DFT results

formula; symmetry; functional; remark; result
MnCuAuZn; F-43m; r²SCAN; -; V/N 14.5 Å^3/atom
C2H8Mn2N2Se2; Pbca; r²SCAN+rVV10; -; "electric field gradient Vzz at N -6.73 ×10²¹ V/m²; EFG asymmetry parameter η at the N site 0.38; absolute value of the nuclear quadrupole coupling constant of nitrogen 3.33 MHz; highest-frequency N NQR line 2.81 MHz; electric field gradient Vzz at Mn 1.77 ×10²¹ V/m²; EFG asymmetry parameter η at the Mn site 0.49"
SbI2F6; P-1; r²SCAN+rVV10; -; "2p-projected electron count per F site in the occupied bands 5.6; occupied F 2p band center relative to the valence band maximum -4.14 eV"
LaZrAs2; R-3m; r²SCAN; -; "electric field gradient Vzz at La -0.29 ×10²¹ V/m²; EFG asymmetry parameter η at the La site 0.00; absolute value of the nuclear quadrupole coupling constant of lanthanum 1.46 MHz; highest-frequency La NQR line 0.313 MHz; electric field gradient Vzz at Zr -1.86 ×10²¹ V/m²; EFG asymmetry parameter η at the Zr site 0.00"
YFe2Al10; Cmcm; r²SCAN; -; bulk modulus K 102 GPa
C11H11NO2; P21/m; HSE06; -; "calculated smallest valence-to-conduction band separation at the same k-point 3.97 eV; calculated band gap with SOC 3.90 eV"
NbPd9Ag2; P4/mmm; r²SCAN; metallic, and in good metals electrons carry most of the heat; "bulk-to-shear modulus ratio 2.98; longitudinal sound velocity 4.67 km s⁻¹; transverse wave speed cT 2.25 km s⁻¹; Debye sound velocity vD 2.53 km s⁻¹; Debye temp. 302 K; lower limit of lattice thermal conductivity 0.82 W/mK"
Ru4RhPt; C2/m; r²SCAN; -; "unscreened free-electron (Drude) plasma energy 7.12 eV; lowest bare plasma energy over all polarisations 6.46 eV; lowest plasmon frequency 9.64 eV; Q_LSP (−ε′/ε″) at 633 nm 0.66; absorptance averaged over the solar spectrum in the opaque limit 20 %; visible light transmission (VLT) through a 10 nm film 7 %"
BaUTaO6; P-31c; r²SCAN+U shifted to the HSE06 gap; -; "no(589 nm) 2.03; refractive index n in the crystallographic c direction at λ = 589 nm 1.86"
Sc3Te; P21/m; r²SCAN; -; "average net Bader charge per Sc atom 0.56 e; average net Bader charge per Te atom -1.68 e"
La3Ga4AmO12; Pm; r²SCAN; -; volume magnetization μ0M 0.30 T
Ti3PdC; Cmcm; r²SCAN; -; "elastic stiffness C44 68.6 GPa; elastic stiffness C55 83.4 GPa; elastic stiffness C66 48.4 GPa"
Pt2AgGa2; P4/mbm; r²SCAN; -; "Pt 5d contribution to N(EF) in states per eV per Pt atom 0.18; Ag 4d contribution to N(EF) in states per eV per Ag atom 0.034; Ga 4s contribution to N(EF) in states per eV per Ga atom 0.030; Ga 4p contribution to N(EF) in states per eV per Ga atom 0.21"
CoPd2O6; P-31m; r²SCAN+U+rVV10; -; splitting between the top valence band and the next same-spin band 0.06 eV
Sc4Co2Au; R-3m; r²SCAN; -; "minimum Sc–Co interatomic distance 2.66 angstrom; minimum Sc–Au interatomic distance 2.83 angstrom"
KTmGeCl6; P312; r²SCAN+rVV10 shifted to the HSE06 gap; -; "n∞ 1.81; high-frequency relative permittivity 3.29; real part of the complex refractive index at 589 nm 1.86; Δn(λ → ∞) 0.048; double refraction for 589 nm light 0.056; Abbe number (νd) 25"
AgBi2S3Cl; P21/m; r²SCAN shifted to the HSE06 gap+SOC; -; "n∞ 3.35; high-frequency relative permittivity 11.3; real part of the complex refractive index at 589 nm 4.33; Δn(λ → ∞) 0.462; double refraction for 589 nm light 0.948; direct absorption onset at α = 1 μm⁻¹ 1.43 eV"
MoPt6Zn; P4/mmm; r²SCAN; -; "Mo 4d contribution to N(EF) in states per eV per Mo atom 0.88; Pt 5d contribution to N(EF) in states per eV per Pt atom 0.51; Zn 3d contribution to N(EF) in states per eV per Zn atom 0.003"
Y4CSe2S; P2/m; r²SCAN; -; enthalpy of formation -1.82 eV per atom
RbBr2F; P4/mmm; HSE06; -; calculated E_gap 2.76 eV
Mg2CdSb2; P3m1; r²SCAN+rVV10; -; "valence-band hole effective mass within the ab plane 1.0 m_e; hole effective mass along the c axis 0.20 m_e"
Rb2MnFeH6; P-3m1; r²SCAN; -; volume magnetization μ0M 0.39 T
IrPtZnGa; F-43m; r²SCAN; -; "5d-projected electron count per Ir site in the occupied bands 8.3; occupied Ir 5d band center relative to the Fermi level -3.22 eV; 5d-projected electron count per Pt site in the occupied bands 9.1; occupied Pt 5d band center relative to the Fermi level -4.32 eV; 3d-projected electron count per Zn site in the occupied bands 10; occupied Zn 3d band center relative to the Fermi level -7.96 eV"
BaNi2Al9; P6/mmm; r²SCAN; -; "width of the photon-energy range with hyperbolic dispersion 0.00 eV; mean imaginary part of the interband dielectric function from 800 to 2500 nm 30"
MgTeO4; P21/c; r²SCAN; -; "slope of Eg versus pressure 42.5 meV/GPa; calculated derivative of the band gap with respect to ln V -6.17 eV; calculated slope of the minimum direct gap vs. ln(V/V0) -6.17 eV; bulk modulus (K) 145 GPa"
Sr3MgH8; P63mc; HSE06; -; calculated E_gap 3.99 eV
NaZn4Sb3; P63/mmc; r²SCAN; -; "CIELAB lightness L* 72; a* coordinate in CIELAB color space -2; CIELAB b* (+ yellow, − blue) -5; CIELAB chroma C* 6"
RaMgF4; Cmc21; r²SCAN; -; "energy above the ground-state hull 7 meV/atom; atomisation energy per atom 5.08 eV per atom; mass density 6.07 g/cc; formation enthalpy with spin-orbit coupling -3.966 eV per atom"
KAs4O6I; P6/mmm; r²SCAN+SOC; -; "energy separation of the spin-split valence bands 0.00 meV; VB spin-splitting coefficient α 0.00 eV Å; conduction-band spin splitting Δc 0.00 meV; spin-splitting parameter α of the conduction band 0.00 eV Å"
Na3Li2SbO5; C2/m; r²SCAN; -; electron band mass 0.44 m_e
Ag2InTeSe4; I-4m2; r²SCAN; -; "free-carrier plasma frequency 4.47 eV; vF,rms 7.67 ×10⁵ m/s; λ × ρ0 22.8 ×10⁻¹⁶ Ω m²; minimum plasma frequency 1.50 eV; maximum Drude plasma frequency 5.37 eV; ρλ along the most favorable axis 16.2 ×10⁻¹⁶ Ω m²"
barium vanadium sulfide; Cc; HSE06; -; calculated E_gap 2.10 eV